DFT results

a-HfO2 with a surface OH coverage of 6.7 per nm², reaction O-H* + Ru(EtCp)(dmpd) → O-Ru(dmpd)* + EtCpH (Ru(EtCp)(dmpd) = (2,4-dimethylpentadienyl)(ethylcyclopentadienyl)ruthenium), surface cell area 1.19 nm², p = 10 Pa
functional: transition-state theory on r²SCAN+rVV10
remark: this method missed its lab check on sticking probabilities; crowded by its periodic images; one patch of a glass that a learned potential made; with estimated vibrations
lg(A/s⁻¹) for the forward reaction of the adsorbed reactant, T = 250 °C: 11.9
lg(k/s⁻¹) for the reaction starting from the adsorbed state, 250 °C: -7.0